DFT results

Formula; Space group; System; Method; avg. 1NN radial relaxation around the defect (+ outward, − inward) [Å]; Maximum host-atom displacement Δr_max [Å]
Hf2ZrCN2; I4/mmm; neutral V_C center, 30 atoms/cell; PBE; 0.071; 0.112